{"compound": "TiCr3Fe4S8", "space_group": "P-3m1, no. 164", "method": "RPBE", "remark": "not the ground state; doubtful: the average over energy may be far from the value at the Fermi level itself, and can even change the other way", "spin polarisation near the Fermi level [%]": -76.73}
{"compound": "Cd2AsBr", "space_group": "P3m1", "system": "(11-20) surface, 4.5 Å film", "method": "DFT (PBE)", "surface energy [J/m²]": 0.09}
{"compound": "magnesium metagermanate (MgGeO3)", "space_group": "C2/m, no. 12", "method": "PBE+D3(BJ)", "remark": "doubtful: it includes the strain energy of another functional's geometry", "energy of formation [eV per atom]": -2.20, "experimental value": "MgGeO3 (phase not stated): formation enthalpy = -1208.3 kJ/mol, or -2.5046 eV/atom (298 K)"}
{"compound": "ordered LaSc4Al0.5In0.5N6", "space_group": "C2/m, no. 12", "method": "r2SCAN meta-GGA", "remark": "doubtful: the cell and its end members may not have kept one structure", "energy of mixing from LaSc4InN6 and LaSc4AlN6 in the C2/m structure [meV/atom]": 2.470}